Calculations on AgNa₂NbSe₄ in I-42m with r2SCAN + SOC yield a valence-band spin-splitting energy of 0.00 meV and a conduction band spin-splitting energy of 0.00 meV. With r2SCAN + SOC, we obtain for La2Zn2O5 in Pnma a valence-band spin-splitting energy of 0.00 meV, an α (VB spin splitting) of 0.00 eV Å, a conduction band spin-splitting energy of 0.00 meV and a spin-splitting parameter α of the conduction band of 0.00 eV Å. With r2SCAN + SOC, we obtain for Ge₂HfO₈Zr in I-4m2 a valence-band spin-splitting energy of 0.00 meV and a conduction band spin-splitting energy of 0.00 meV. With r2SCAN + SOC, we obtain for BaAg2SnSe2S2 in C2 a valence-band spin-splitting energy of 0.00 meV, an α (VB spin splitting) of 0.06 eV Å and a conduction band spin-splitting energy of 0.00 meV. Calculations on PbS₄Sc₂ in Pnma with r2SCAN + SOC yield a valence-band spin-splitting energy of 0.00 meV, an α (VB spin splitting) of 0.00 eV Å, a conduction band spin-splitting energy of 0.00 meV and a spin-splitting parameter α of the conduction band of 0.00 eV Å. With r2SCAN + SOC, we obtain for Ag₅Ba₂LaS₆ in C2/m a valence-band spin-splitting energy of 0.00 meV, an α (VB spin splitting) of 0.00 eV Å, a conduction band spin-splitting energy of 0.00 meV and a spin-splitting parameter α of the conduction band of 0.00 eV Å. With r2SCAN + SOC, we obtain for BaAg2SiF8 in P2/m a valence-band spin-splitting energy of 0.00 meV, an α (VB spin splitting) of 0.00 eV Å, a conduction band spin-splitting energy of 0.00 meV and a spin-splitting parameter α of the conduction band of 0.00 eV Å. With r2SCAN + SOC, we obtain for B₂K₂S₅ in Pnma a valence-band spin-splitting energy of 0.00 meV, an α (VB spin splitting) of 0.00 eV Å, a conduction band spin-splitting energy of 0.00 meV and a spin-splitting parameter α of the conduction band of 0.00 eV Å. With r2SCAN + SOC, we obtain for Cl₄F₂K₂Zr in C2/m a valence-band spin-splitting energy of 0.00 meV, an α (VB spin splitting) of 0.00 eV Å, a conduction band spin-splitting energy of 0.00 meV and a spin-splitting parameter α of the conduction band of 0.00 eV Å. With r2SCAN + SOC, we obtain for Cl₈Cs₄K₃Na in R-3m a valence-band spin-splitting energy of 0.00 meV, an α (VB spin splitting) of 0.00 eV Å, a conduction band spin-splitting energy of 0.00 meV and a spin-splitting parameter α of the conduction band of 0.00 eV Å. Calculations on C₁₀H₈Cl₂Cu₂N₂ in P-1 with r2SCAN + SOC yield a valence-band spin-splitting energy of 0.00 meV, an α (VB spin splitting) of 0.00 eV Å, a conduction band spin-splitting energy of 0.00 meV and a spin-splitting parameter α of the conduction band of 0.00 eV Å. Calculations on AgRhS₂ in P2₁/m with r2SCAN + SOC yield a valence-band spin-splitting energy of 0.00 meV, an α (VB spin splitting) of 0.00 eV Å, a conduction band spin-splitting energy of 0.00 meV and a spin-splitting parameter α of the conduction band of 0.00 eV Å. With r2SCAN + SOC, we obtain for Li₁₆N₈Nb₂O in R-3 a valence-band spin-splitting energy of 0.00 meV, an α (VB spin splitting) of 0.00 eV Å, a conduction band spin-splitting energy of 0.00 meV and a spin-splitting parameter α of the conduction band of 0.00 eV Å. Calculations on Cl₈PbRb₃Tl₃ in R-3m with r2SCAN + SOC yield a valence-band spin-splitting energy of 0.00 meV, an α (VB spin splitting) of 0.00 eV Å, a conduction band spin-splitting energy of 0.00 meV and a spin-splitting parameter α of the conduction band of 0.00 eV Å. Calculations on C15H10N2OS in P-1 with r2SCAN + SOC yield a valence-band spin-splitting energy of 0.00 meV, an α (VB spin splitting) of 0.00 eV Å, a conduction band spin-splitting energy of 0.00 meV and a spin-splitting parameter α of the conduction band of 0.00 eV Å. With r2SCAN + SOC, we obtain for RhI3 in R-3 a valence-band spin-splitting energy of 0.00 meV, an α (VB spin splitting) of 0.00 eV Å, a conduction band spin-splitting energy of 0.00 meV and a spin-splitting parameter α of the conduction band of 0.00 eV Å.